Calculated properties

Within r2SCAN+D3(BJ)-ATM, an yttrium-for-barium substitution in Ba2Ti6O13 (space group C2/m) (1 in every 4 substituted) is found to have an electronic density of states near the Fermi level (within about 0.4 eV) of 0.317 states/eV per atom. Within GGA-PBEsol, HfTi4MoN6 (space group C2/m) is found to have an electronic density of states near the Fermi level (within about 0.4 eV) of 0.396 states/eV per atom, a G_VRH of 181.2 GPa, an aggregate Young's modulus Y (VRH) of 451.5 GPa, a ν_VRH of 0.246, a longitudinal wave velocity of the polycrystalline aggregate of 8.312 km/s and an aggregate shear-wave velocity VS of 4.824 km/s. The neutral magnesium vacancy (site 3 of 3) in Mg6VFeO8 (space group P4/mmm) (periodic cell with 32 atoms) was studied in GGA-PBEsol, where its electronic density of states near the Fermi level (within about 0.4 eV) equals 0.354 states/eV per atom, its spin polarization P close to the Fermi level equals 5.62 %, its total magnetization of the cell equals 12.13 μB and its largest local magnetic moment (spin contribution) equals 3.400 μB. Within DFT-LDA, Mg2CdSc6In3 (space group C2/m) is found to have an electronic density of states near the Fermi level (within about 0.4 eV) of 0.927 states/eV per atom. NbW3S5Te3 (space group P3m1) was studied in SCAN, where its electronic density of states near the Fermi level (within about 0.4 eV) equals 0.275 states/eV per atom. Within mTASK, Ta3As (space group P1) is found to have an electronic density of states near the Fermi level (within about 0.4 eV) of 0.478 states/eV per atom. A niobium-for-cobalt substitution in delafossite PtCoO2 (1 in every 7 substituted) was studied in DFT-LDA (remark: doubtful), where its electronic density of states near the Fermi level (within about 0.4 eV) equals 0.510 states/eV per atom. Within TM, Au substituting for Zn (next to 8 Mg and 4 Zn) in Mg5Zn3 (space group C2/m) (1 in 12) (remark: doubtful) is found to have an electronic density of states near the Fermi level (within about 0.4 eV) of 0.317 states/eV per atom. A neutral Pd vacancy (site 4 of 4) in Pd9In2Sb (space group P4/mmm) (24-atom cell) was studied in GGA-PBEsol, where its electronic density of states near the Fermi level (within about 0.4 eV) equals 0.570 states/eV per atom. As substituting for Si (site 3 of 3) in Ti13Si3 (space group Pmm2) (1 in 6) was studied in WC, where its electronic density of states near the Fermi level (within about 0.4 eV) equals 1.164 states/eV per atom. Within HSE, a neutral Pd-on-Zn antisite in Sc4Ir2PdZn (space group R-3m) (32-atom cell) is found to have an electronic density of states near the Fermi level (within about 0.4 eV) of 0.389 states/eV per atom. A neutral Te-on-Y antisite in La3Y2ScTe6 (space group C2/m) (36-atom cell) was studied in GGA-PBEsol, where its electronic density of states near the Fermi level (within about 0.4 eV) equals 0.595 states/eV per atom. N substituting for S in Sc4ZnS2 (space group P21/m) (1 in 8) was studied in r²SCAN, where its electronic density of states near the Fermi level (within about 0.4 eV) equals 0.577 states/eV per atom. Within HSE, CoFe3Ni8 (space group Fmmm) is found to have an electronic density of states near the Fermi level (within about 0.4 eV) of 0.288 states/eV per atom, a spin polarization P close to the Fermi level of -24.14 % and a largest local magnetic moment (spin contribution) of 3.412 μB. Within GGA-PBEsol, a neutral hydrogen interstitial in Hf3PdNiAuAl3 (space group P3) (periodic cell with 27 atoms) is found to have an electronic density of states near the Fermi level (within about 0.4 eV) of 0.485 states/eV per atom. Within rev-vdW-DF2, Pt substituting for Ni in Ni3Si (space group P63/mmc) (1 in 18) is found to have an electronic density of states near the Fermi level (within about 0.4 eV) of 0.768 states/eV per atom.